DFT results

Crystal  Symmetry  System  Method  Result
Cl4 Hg1 Ti2  P-1, triclinic  -  rVV10  lattice parameter a 3.263 Å; lattice constant b 5.899 Å; unit-cell parameter c 9.205 Å
Al4 Au4 Ba3  I-42m, tetragonal  point defect Eu_Ba, 1 out of 9  DFT-PBEsol  lattice parameter a 8.095 Å; unit-cell parameter c 8.125 Å; average nearest-neighbor distance at the 8-coordinate dopant site 3.267 Å; volume change per atom -1.031 %
Cr3 Rh1 S6  R-3, rhombohedral  -  DFT-PBEsol  lattice parameter a 5.741 Å; unit-cell parameter c 16.74 Å
Ge2 Ti2 W1  P4/mbm, tetragonal  -  DFT-r2SCAN  lattice parameter a 6.636 Å; unit-cell parameter c 3.515 Å; crystallographic density D_x 9.116 g/cc; mean distance to the closest neighbouring atom 2.533 Å; minimum distance between any two atoms 2.487 Å
diniobium carbide  P-3m1, trigonal  point defect Si_C, 1 out of 9  DFT-r2SCAN  lattice parameter a 3.173 Å; unit-cell parameter c 5.002 Å; average nearest-neighbor distance at the 6-coordinate dopant site 2.371 Å; volume change per atom 3.041 %
M-yttrium tantalate  C2/c, monoclinic  point defect Sr_Y, 1 out of 4  DFT-r2SCAN  lattice parameter a 7.102 Å; lattice constant b 11.05 Å; unit-cell parameter c 5.094 Å; average nearest-neighbor distance at the 8-coordinate dopant site 2.503 Å; volume change per atom 3.214 %
Al3 Pt2 Sr2  C2/m, monoclinic  -  DFT-r2SCAN  lattice parameter a 11.47 Å; lattice constant b 4.185 Å; unit-cell parameter c 7.550 Å; crystallographic density D_x 6.897 g/cc; mean distance to the closest neighbouring atom 2.724 Å; interaxial angle β in the conventional cell 120.9 °
Au2 Ga2 Y1  I4/mmm, tetragonal  -  DFT-r2SCAN  lattice parameter a 4.012 Å; unit-cell parameter c 12.23 Å
Pd1 Sn4  C2/m, monoclinic  -  DFT-PBEsol  lattice parameter a 9.155 Å; lattice constant b 9.130 Å; unit-cell parameter c 5.624 Å
Ga1 Mg3 Pd12  P4/mmm, tetragonal  point defect Cd_Pd (site 4 of 5), 1 out of 24  DFT-PBEsol  lattice parameter a 3.904 Å; unit-cell parameter c 15.64 Å; average nearest-neighbor distance at the 12-coordinate dopant site 2.809 Å; volume change per atom 0.908 %
S3 Sc4 Si1  I4/mmm, tetragonal  point defect Te_S (site 1 of 2), 1 out of 12  DFT-r2SCAN  lattice parameter a 5.320 Å; unit-cell parameter c 10.70 Å; average nearest-neighbor distance at the 6-coordinate dopant site 2.814 Å; volume change per atom 2.668 %
wurtzite-derived Mg₂PN₃  -  point defect Sb_Mg, 1 out of 16  DFT-HSE06  lattice parameter a 9.747 Å; lattice constant b 5.692 Å; unit-cell parameter c 4.775 Å; average nearest-neighbor distance at the 4-coordinate dopant site 2.401 Å; volume change per atom 2.722 %
V2TiMoS8  Pmm2  Cd substituting for V (site 2 of 2), 1 in 4  r2SCAN+D3(BJ)  lattice parameter a 3.262 Å; lattice constant b 12.02 Å; unit-cell parameter c 5.698 Å; average nearest-neighbor distance at the 6-coordinate dopant site 2.583 Å; volume change per atom 4.595 %
Cu1 Ni1 Sc1  I4mm, tetragonal  point defect Pd_Cu, 1 out of 9  DFT-r2SCAN  lattice parameter a 3.209 Å; unit-cell parameter c 8.377 Å; average nearest-neighbor distance at the 14-coordinate dopant site 2.872 Å; volume change per atom 0.864 %
Si1 Ti2  P31m, trigonal  -  DFT-r2SCAN  lattice parameter a 6.860 Å; unit-cell parameter c 3.459 Å
B2 cobalt monosilicide  -  point defect In_Co, with 3.12% indium  DFT-PBEsol  lattice parameter a 2.773 Å; average nearest-neighbor distance at the 8-coordinate dopant site 2.583 Å; volume change per atom 2.171 %
L12 MnPt₃  Pm-3m, cubic  point defect Ni_Pt, 1 out of 24  DFT-PBEsol  lattice parameter a 3.860 Å; average nearest-neighbor distance at the 12-coordinate dopant site 2.694 Å; volume change per atom -0.923 %
Mo2 S7 Se3 W3  Cm, monoclinic  -  r2SCAN+D3(BJ)  lattice parameter a 24.00 Å; lattice constant b 3.209 Å; unit-cell parameter c 7.305 Å
Rh1 Ru1  P-3m1, trigonal  point defect Pt_Rh (next to 12 Rh), with 25% platinum  DFT-r2SCAN  lattice parameter a 2.713 Å; unit-cell parameter c 17.44 Å; average nearest-neighbor distance at the 12-coordinate dopant site 2.753 Å; volume change per atom 1.546 %
YMn2PN  Cmcm  Lu substituting for Y, 1 in 6  DFT-PBEsol  lattice parameter a 3.558 Å; lattice constant b 10.30 Å; unit-cell parameter c 6.656 Å; average nearest-neighbor distance at the 4-coordinate dopant site 2.445 Å; volume change per atom -0.513 %
Mg2 Pt1 Sr1  R3m, rhombohedral  -  DFT-r2SCAN  lattice parameter a 4.635 Å; unit-cell parameter c 16.99 Å
Ge3 S2 Sn1 Te2  Pm, monoclinic  point defect Se_S (5-fold site), 1 out of 8  DFT-r2SCAN  lattice parameter a 6.207 Å; lattice constant b 4.041 Å; unit-cell parameter c 8.848 Å; average nearest-neighbor distance at the 5-coordinate dopant site 2.856 Å; volume change per atom 0.664 %
L21 NbRu₂Al  -  point defect Ge_Al, 1 out of 8  DFT-r2SCAN  lattice parameter a 6.151 Å; average nearest-neighbor distance at the 8-coordinate dopant site 2.665 Å; volume change per atom -0.175 %
C6 Mo1 Si4 Zr1  Pmm2, orthorhombic  point defect Hf_Zr, 1 out of 4  DFT-r2SCAN  lattice parameter a 3.159 Å; lattice constant b 3.182 Å; unit-cell parameter c 13.92 Å; average nearest-neighbor distance at the 4-coordinate dopant site 2.148 Å; volume change per atom -0.165 %
Cd4 Mg1 S2 Se3  Cm, monoclinic  -  DFT-HSE06  lattice parameter a 7.342 Å; lattice constant b 4.239 Å; unit-cell parameter c 17.52 Å
stannite Cu₂CdSnTe₄  -  point defect P_Cd, 1 out of 4  DFT-r2SCAN  lattice parameter a 6.280 Å; unit-cell parameter c 12.25 Å; average nearest-neighbor distance at the 4-coordinate dopant site 2.743 Å; volume change per atom -0.152 %
NbNi2Sn  -  (110) film, about 11 Å thick  DFT-PBEsol  lattice parameter a 4.327 Å; lattice constant b 6.119 Å; mean distance to the closest neighbouring atom 2.563 Å; thickness d from the bottommost to the topmost atom 9.299 Å
YSc5InN7  R3m  Mn substituting for Sc (site 2 of 5), 1 in 15  DFT-r2SCAN  lattice parameter a 3.235 Å; unit-cell parameter c 55.11 Å; average nearest-neighbor distance at the 6-coordinate dopant site 2.251 Å; volume change per atom -0.686 %
scheelite-type zirconium silicate  -  point defect As_Si, 1 out of 4  DFT-HSE06  lattice parameter a 4.797 Å; unit-cell parameter c 10.49 Å; average nearest-neighbor distance at the 4-coordinate dopant site 1.806 Å; volume change per atom 2.835 %
C8 Ge3 Si3  R3m, rhombohedral  point defect P_Si (site 2 of 3), with 8.33% phosphorus  DFT-r2SCAN  lattice parameter a 3.093 Å; unit-cell parameter c 52.84 Å; average nearest-neighbor distance at the 4-coordinate dopant site 1.832 Å; volume change per atom -0.245 %
Al3 Ni2 Pt1  Pmmm, orthorhombic  point defect Ga_Al (next to 6 Al, 6 Ni and 2 Pt), 1 out of 12  DFT-r2SCAN  lattice parameter a 2.942 Å; lattice constant b 5.841 Å; unit-cell parameter c 8.849 Å; average nearest-neighbor distance at the 14-coordinate dopant site 2.707 Å; volume change per atom 0.141 %
Ge1 Pt1 Zr1  P6₃mc, hexagonal  point defect Al_Ge, 1 out of 12  DFT-r2SCAN  lattice parameter a 4.294 Å; unit-cell parameter c 6.758 Å; average nearest-neighbor distance at the 10-coordinate dopant site 2.830 Å; volume change per atom 0.004 %